Computed values

According to r2SCAN+rVV10, PtPdCu$_6$ (space group P4/mmm) has an E$_f$ of -0.13 eV/atom.
According to DFT-HSE06, Ta2Ni4AlGe5 (space group I4/mmm) has a computed band gap of 0.00 eV.
At the PET-MAD-S 1.6 (machine-learned potential) level, Li3Rh6SiGe2 (space group Immm) shows an E$_f$ of -0.74 eV/atom.
According to rVV10, Al$_2$Te$_5$ (space group Cmc2$_1$) (+1% biaxial strain in the (001) plane) has a softest optical mode frequency at q = 0 (negative if unstable) of 18.91 cm-1.
According to DFT-PBEsol, MnP-type PtGe (space group Pnma) has an electronic density of states near the Fermi level (within about 0.2 eV) of 0.245 states/eV per atom.
According to DFT-PBEsol, CsTlCu$_2$BrCl$_3$ (space group P1) has an aggregate compressional wave velocity V$_P$ of 1.825 km s⁻¹, a transverse elastic wave velocity in the polycrystal of 0.909 km s⁻¹ and a θ$_D$^el of 96.77 K.
According to DFT (LDA), BaRhCoP$_2$ (space group I-4m2) has an E$_f$ of -0.98 eV/atom.
According to optB88-vdW, W$_2$AlSb$_3$ (space group P-4m2) has an E$_f$ of 0.36 eV/atom.